When a Li(100)/Ba2ZrS4(001) Schottky contact is calculated with r2SCAN+rVV10 with HSE06 band edges (remark: this method failed a lab check: a barrier's change between two metals on one substrate), the electron barrier is -0.865 eV and the hole barrier is 2.23 eV. We ran r2SCAN+rVV10 on Mo(110) on top of TiN(100) and found that its work of separation is 2.62 J/m², its shortest distance across is 2.17 Å and its contact potential is 1.93 eV.